First-principles data

When Fe4 Mg1 Y1 [F4̄3m, #216] is calculated with PBEsol, the average volume per atom is 14.1 Å³ per atom.
As measured, FeS (pyrrhotite-α) has a formation enthalpy of -0.5182 eV/atom (298 K). When FeS [P63/mmc] is calculated with HSE06, the formation energy is -0.07 eV/atom.
We ran r2SCAN on Li2 O4 Rb2 Th1 [C2/m, #12] and found that its lowest q = 0 optical phonon frequency ν_opt (minus sign if imaginary) is 50.59 1/cm, its mean electronic dielectric constant ε_∞ is 3.079 and its direction-averaged n(0) is 1.755.
We ran BLYP on ordered HgS₀.₂₅Te₀.₇₅ [R3m, #160] (remark: doubtful: it includes the strain energy of another functional's geometry) and found that its formation energy is 0.04 eV/atom.
We ran PBEsol on Hg1 Pb4 S2 Se3 [R3m, #160] and found that its average volume per atom is 34.1 Å³ per atom.
When B1 C1 Nb1 Zr1 [P4/mmm, #123] is calculated with HSE06, the DOS within ~0.2 eV of E_F is 0.160 states/eV per atom and the mean Fermi velocity ⟨v_F⟩ is 5.216 10⁵ m/s.
We ran HSE06 on B1 Ge1 [Iba2, #45] (in the GeC lattice) and found that its DOS within ~0.2 eV of E_F is 0.220 states/eV per atom.
We ran PBEsol on Ag1 Ca1 Cd1 Y1 [F4̄3m, #216] and found that its DOS within ~0.2 eV of E_F is 0.714 states/eV per atom, its mean Fermi velocity ⟨v_F⟩ is 4.682 10⁵ m/s, its G_VRH is 24.72 GPa, its E_Hill is 64.40 GPa, its second-order elastic constant C11 is 74.77 GPa and its second-order elastic constant C12 is 44.19 GPa.